According to GFN1-xTB (tight binding), TiMo2ReS8 in Pmm2, no. 25 has a mean density of states in a window of roughly ±0.4 eV centred on E$_F$ of 0.581 states/eV per atom.